{"compound": "MnIr2O5", "space_group": "C2/c", "method": "r2SCAN+U", "heat of formation [eV/atom]": -1.1}